compound; symmetry; system; theory; result
NbHfCN; #160; ε_[11̄00] = +1.5%, uniaxial; LDA; "N(E) within ~0.2 eV of E_F 0.324 states/eV per atom; avg. Fermi velocity v_F 6.878 10⁵ m/s; strain-induced change in total energy 3.427 meV/atom; axial stress under uniaxial loading (tensile positive) 6.789 GPa"
TaBiS₂Se₂; #156; -; PBE+D3(BJ); "lattice constant a 3.488 Å; lattice constant c 12.74 Å; mass density 7.572 g cm⁻³; ⟨d_NN⟩ 2.661 Å; shortest Se–neighbor distance in the first coordination shell 2.630 Å; maximum first-shell Se–neighbour separation r_max 2.976 Å"